Simulation summary

crystal	symmetry	case	method	remark	result
amorphous In-Zn oxide (In:Zn = 5:1)	-	In atom (neighbours O at 2.06, 2.09, 2.13, 2.15 and 2.42 Å; nearest metal In at 3.15 Å; 2.48 Å from the defect) at an O vacancy with one H 3.6 Å away (charge 0; as H on metal; the missing O was bonded to 4 In; the metals nearest to the vacant site are In at 2.0 Å, In at 2.2 Å, In at 2.4 Å, In at 2.5 Å and In at 3.5 Å)	r2SCAN meta-GGA	a learned potential made the glass; it may ionize in a larger cell; this form is never the stable one in HSE06	net s spin on the atom (in its PAW sphere) 0.006 electrons; net p spin on the atom (in its PAW sphere) -0.001 electrons; net d spin on the atom (in its PAW sphere) 0.001 electrons
gas-phase dissociation TeMe(NiPr2)⁻ (in loosely held pieces) → Te(NiPr2) + CH3⁻	-	-	ωB97M-V//ωB97X-D3(BJ)	not checked against measurements	dissociation energy at 0 K 2.39 eV
rhombohedral Bi2Se3	R-3m	N_i center	r2SCAN+rVV10 with HSE06 band edges	a lower state may be missing; a charge may not be stable; a further charge may be stable; this method missed its lab check	highest stable charge 2 e
As1 B1	F-43m	isotropic in-plane tensile strain, (110) orientation, out-of-plane lattice spacing optimized	r2SCAN meta-GGA	not checked against measurements	ideal biaxial strength (first peak of the true stress) 27.2 GPa; engineering biaxial strain at the peak stress 16 %; ratio of the ideal strength to the biaxial modulus 0.075